Relaxed structures from a DFT study of the aqueous cleavage of the Ge-Ge bond of GeH3-GeH3 (a cluster model of germanium) by HF2⁻ with NH4⁺; 3 further explicit waters, its parts already together

They can include metastable forms and fragments. Learned potentials proposed many of the starting structures.

The reactants' complex (2 F, 2 Ge, 17 H, 1 N and 3 O atoms, singlet), relaxed in B3LYP-D4 in a continuum of water:
25
pbc="F F F"
Ge -2.174 -1.123 -1.879
Ge -1.97 1.302 -1.983
F 3.046 1.062 2.413
F 2.519 -1.119 2.848
N 1.2 1.606 0.45
O 0.55 -1.761 1.223
O -1.105 0.411 1.659
O 1.588 -0.754 -1.134
H -1.031 -1.793 -2.672
H -3.515 -1.576 -2.492
H -2.112 -1.629 -0.425
H -2.611 1.835 -3.282
H -2.688 1.963 -0.787
H -0.493 1.739 -1.965
H 2.796 -0.019 2.639
H 0.278 1.375 0.877
H 1.183 2.546 0.045
H 1.938 1.531 1.183
H 1.387 0.894 -0.287
H 1.29 -1.597 1.863
H 0.28 -2.682 1.353
H -0.639 -0.449 1.527
H -1.876 0.367 1.073
H 1.185 -1.242 -0.377
H 0.974 -0.886 -1.871

The products' complex (2 F, 2 Ge, 17 H, 1 N and 3 O atoms, singlet), relaxed in B3LYP-D4 in a continuum of water:
25
pbc="F F F"
Ge 0.596 0.467 2.133
Ge -0.206 2.382 -1.485
F -1.369 0.772 2.409
F 2.537 0.153 1.835
N -2.671 -0.237 0.3
O 3.153 -1.157 -0.354
O -1.159 -2.51 -0.378
O 0.908 -1.516 -1.865
H 0.312 0.069 0.686
H 0.871 1.931 2.488
H 0.58 -0.594 3.238
H -0.851 2.839 -0.166
H 1.289 2.1 -1.262
H -0.371 3.483 -2.548
H -0.903 1.099 -1.974
H -2.227 0.197 1.151
H -2.632 0.427 -0.481
H -2.138 -1.103 0.041
H -3.65 -0.473 0.491
H 2.945 -0.642 0.469
H 3.822 -0.633 -0.82
H -0.785 -2.893 0.43
H -0.377 -2.173 -0.888
H 1.722 -1.355 -1.322
H 0.606 -0.633 -2.128

An intermediate (2 F, 2 Ge, 17 H, 1 N and 3 O atoms, singlet), relaxed in B3LYP-D4 in a continuum of water:
25
pbc="F F F"
Ge -1.397 -1.287 -1.181
Ge -0.416 1.598 -2.918
F -1.735 -2.502 0.222
F 1.543 -1.794 2.509
N 2.477 -0.264 0.392
O -1.137 1.17 2.093
O 0.73 1.937 0.226
O -0.798 -1.445 2.49
H 0.128 -1.319 -1.121
H -2.085 -2.061 -2.306
H -2.12 -0.082 -0.587
H 0.331 1.275 -4.295
H -1.015 0.082 -2.81
H -1.745 2.148 -3.617
H 0.479 -1.644 2.504
H 3.457 0.011 0.519
H 1.87 0.589 0.335
H -1.176 -1.897 1.698
H 2.172 -0.86 1.192
H -2.017 1.359 1.734
H -0.505 1.478 1.397
H 1.117 2.814 0.382
H 0.406 1.958 -0.719
H -0.953 -0.466 2.339
H 2.39 -0.798 -0.48

An intermediate (2 F, 2 Ge, 17 H, 1 N and 3 O atoms, singlet), relaxed in B3LYP-D4 in a continuum of water:
25
pbc="F F F"
Ge -1.173 0.07 2.14
Ge -0.516 2.187 -2.191
F -2.933 0.382 1.117
F 0.511 -0.227 3.114
N 2.63 -0.502 1.488
O -0.842 -2.104 -1.03
O 1.541 -0.743 -1.134
O -2.511 -0.148 -1.252
H -1.397 -1.436 1.98
H -0.449 0.845 1.039
H -1.788 0.811 3.328
H -0.362 3.554 -1.389
H -0.309 2.817 -3.639
H 1.021 1.758 -2.011
H 0.044 -1.661 -1.062
H 1.825 -0.4 2.157
H 3.177 -1.336 1.726
H 3.239 0.322 1.551
H 2.267 -0.59 0.512
H -1.871 -0.95 -1.191
H -0.927 -2.428 -0.118
H 1.318 0.15 -1.476
H 2.17 -1.108 -1.777
H -1.925 0.642 -1.611
H -2.741 0.094 -0.27
